Compound	Symmetry	Case	Functional	Volume [Å³/atom]
Sr2ZrRuO6	I4/m	-1% biaxial strain in the (001) plane	GGA-PBEsol	12.6